derived from HSE06, and from the study of self-trapping (r2SCAN, with the carrier's self-interaction removed), with any spin-orbit correction gives tetragonal AgGa5Se4S4 (P-4, No. 81) a theoretical bandgap with any SOC correction, minus the depth of the hole polaron level of 1.63 eV.
r2SCAN meta-GGA predicts that rhombohedral VB (R-3m, No. 166) has a net magnetization of 0.0 Bohr magnetons per atom.
r2SCAN meta-GGA gives the (100) surface of Sc4O3 (I4/mmm) a surface energy γ of 1.1 J/m2.
r2SCAN meta-GGA gives the (101) surface of Ag2Al2Se3S (C2) a surface energy γ of 0.5 J/m2.
a learned potential, on slabs that it relaxed and DFT didn't predicts that orthorhombic NaSrTa2O6 (Cmmm, No. 65) has a ⟨γ⟩_Wulff (MLIP-relaxed slabs, not DFT-relaxed) of 1.439 J/m2, an area fraction of the dominant facet family in the Wulff shape (MLIP-relaxed slabs, no DFT relaxation) of 22 %, a Wulff shape flatness (MLIP-relaxed slabs, no DFT relaxation) of 1.08, an elongation of the Wulff polyhedron based on surface slabs relaxed by a machine-learned force field instead of DFT of 1.06 and a sphericity of the equilibrium crystal shape from slabs relaxed with a machine-learning potential rather than DFT of 0.96.
r2SCAN meta-GGA predicts that Co2InGe (Fm-3m) has a maximum atomic magnetic moment μ_max of 0.96 μB, a volume magnetization μ0M of 0.36 T, a modulus of the electron spin polarization P(EF) of 9 % and a min(E_non-FM) − EFM of 49 meV per magnetic atom.
r2SCAN+rVV10 gives Sr2Bi2S5 (P-3m1) a ρ of 5.22 g cm⁻³, an energy above the lowest-energy combination of other phases of 57 meV per atom and a cohesion energy of 4.00 eV per atom.
r2SCAN+U predicts that a neutral oxygen vacancy defect (v_O) in orthorhombic Li2FeAlO4 (C2221, No. 20) has a net magnetic moment of the vacancy supercell relative to the pristine supercell of 2 μB.